DFT results

At the r2SCAN level, ZrAl3 [Pmmn] shows an interband contribution to ε2 at 0.5 eV of 51, an interband contribution to ε2 at 0.75 eV of 35, an interband contribution to ε2 at 1 eV of 27, an interband contribution to ε2 at 1.25 eV of 25, an interband contribution to ε2 at 1.5 eV of 27 and an interband contribution to ε2 at 2 eV of 24.